Formula; Symmetry; System; Theory; Volume per atom [Å^3/atom]
Zr₅Pt₀.₇₅Ir₂.₂₅; No. 193; chemically disordered alloy; r2SCAN; 19.5
Y₀.₅Sc₀.₅Se; No. 225; chemically disordered alloy; r2SCAN; 22.2